Simulation summary

Within r2SCAN, the wurtzite aluminum arsenide(10$\bar{1}$0) surface (t$_{film}$ = 13.9 Å) is found to have a mean distance to the nearest neighbour of 2.424 Å, a distance between the film's outermost nuclei of 12.03 Å and a shortest distance between two atoms of 2.345 Å.
A two-dimensional (2D) nanosheet of Janus SSeSn (space group P3m1, No. 156) (thickness 1 layer) was studied in LDA (remark: doubtful), where its ionization potential equals 6.44 eV.
Within r2SCAN, the beta-gallium oxide(100) surface (space group C2/m, No. 12) (t$_{film}$ = 18.2 Å) is found to have an ionization potential of 7.39 eV.
Within PBEsol, the (110) surface of FeCoNi2 (space group Pmmm) (6.0 Å film) is found to have a surface energy of 1.83 J/m².
Within MACE-MPA-0 (machine-learned potential), rhombohedral Al$_3$In$_3$O$_{12}$Sc$_2$ (space group R3, No. 146) is found to have an energy of formation of -2.68 eV per atom.
trigonal In$_2$SSe (space group P$\bar{3}$m1, No. 164) was studied in PBE+D3(BJ) (remark: without LO-TO splitting), where its top optical phonon equals 275 cm⁻¹.
Within PBE, a substitutional nitrogen impurity at the oxygen site (NO) in tetragonal γ-lithium aluminate (doped with 6.25% nitrogen) is found to have a calculated widest gap near the Fermi level of 2.899 eV and a calculated gap between filled and empty levels of 1.039 eV.
Within r2SCAN, hexagonal MgSe$_2$ (space group P6$_3$/mmc, No. 194) is found to have a density of states within about 0.4 eV of the Fermi level of 0.103 states/eV per atom.
Within PBE, rhombohedral GeSe$_2$Sn (space group R3m, No. 160) is found to have a volume of 25.6 Å³ per atom.
Within PBEsol, a substitutional indium impurity at the cadmium site (InCd) (next to 6 Cd, 1 Ge and 1 Si) in tetragonal Ca$_2$Cd$_6$GeSi (space group P4mm, No. 99) (doped with 8.33% indium) is found to have a density of states within about 0.4 eV of the Fermi level of 0.395 states/eV per atom.
A two-dimensional (2D) nanosheet of monoclinic Mo$_2$NbS$_6$ (space group Cm, No. 8) (thickness 1 layer) was studied in LDA, where its calculated band gap equals 0.00 eV.
A substitutional selenium impurity at the iodine site (SeI) in rhombohedral AsHg$_2$I (space group R3m, No. 160) (site fraction 1/7) was studied in LDA, where its substitution energy equals 0.14 eV.
Ti2CuAl3 (space group Cm) was studied in SevenNet-0 (machine-learned potential), where its lowest optical phonon at the zone centre (negative if imaginary) equals 104.3 cm⁻¹.
trigonal MgSe$_2$Zn (space group P3m1, No. 156) was studied in PBE, where its mean electron mass equals 0.14 electron masses.
A slab model of the (10$\bar{1}$0) surface of MoN$_2$Ta (ca. 8 Å thick, outermost nitrogen exchanged for phosphorus) was studied in PBEsol, where its density of states within about 0.2 eV of the Fermi level equals 0.592 states/eV per atom.
orthorhombic BaO$_6$PbTi$_2$ (space group Pmm2, No. 25) was studied in PBE0, where its calculated band gap equals 4.32 eV.
Within PBEsol, a neutral O vacancy (site 4 of 4) in SnGe2SiO8 (space group P2) (24-atom cell) is found to have a mean outward shift of the defect site's first shell of neighbours of -0.085 Å and a largest shift of a host atom of 0.306 Å.
Within PET-OMat-S (machine-learned potential), cubic Au$_4$GeSc$_4$Sn$_3$ (space group P$\bar{4}$3m, No. 215) is found to have an energy of formation of -0.75 eV per atom.
Substitutional nickel (NiRu) in cubic ruthenium (space group Fm$\bar{3}$m, No. 225) (site fraction 1/27) was studied in MACE-MPA-0 (machine-learned potential), where its substitution energy equals 0.19 eV.
trigonal Cu$_4$Si$_2$Zr$_3$ (space group P31m, No. 157) was studied in PBE, where its density of states within about 0.4 eV of the Fermi level equals 0.388 states/eV per atom.
A two-dimensional (2D) nanosheet of trigonal PtSeTe (space group P3m1, No. 156) (layer count 5) was studied in optB88-vdW, where its density of states within about 0.2 eV of the Fermi level equals 0.298 states/eV per atom.
Within PET-OMat-S (machine-learned potential), V substituting for Ta in ZrTaNb2N4 (space group P3m1) (1 in 4) is found to have a substitution energy of 0.46 eV.
The (010) surface of W2MoGeSi5 (space group Cm) (9.1 Å film) was studied in PBEsol, where its surface energy equals 2.40 J/m².
Within PBE, the tetragonal MgO$_2$Pb(100) surface (space group P4/nmm, No. 129) (t$_{film}$ = 8.0 Å) is found to have an ionization potential of 4.42 eV.